First-principles data

## hafnium zirconium nitride (Hf2ZrN4) in Cmcm
Boltzmann equation in r2SCAN results
r2SCAN BTE coherent share of κ_lat at 300 K: 3.86 %
ratio of largest to smallest principal lattice thermal conductivity at 300 K from the phonon Boltzmann equation at the r²SCAN level: 2.39
lattice contribution to the thermal conductivity along the least conducting axis at 300 K, calculated by solving the BTE with the r²SCAN functional: 8.22 W/(m·K)
mean relative phonon linewidth at 300 K (r2SCAN): 1.7 %
orientation-averaged phonon thermal conductivity at 300 K from r²SCAN Boltzmann transport calculations: 12.49 W/(m·K)

## lithium magnesium indium oxide (LiMgInO3) in Imm2
Boltzmann equation in r2SCAN results
r2SCAN BTE coherent share of κ_lat at 300 K: 5.60 %
ratio of largest to smallest principal lattice thermal conductivity at 300 K from the phonon Boltzmann equation at the r²SCAN level: 1.68
lattice contribution to the thermal conductivity along the least conducting axis at 300 K, calculated by solving the BTE with the r²SCAN functional: 5.56 W/(m·K)
⟨Γ/ω⟩ (phonon BTE, r2SCAN, 300 K): 4.03 %
lattice thermal conductivity (κxx + κyy + κzz)/3 at 300 K in r2SCAN: 7.8 W/(m·K)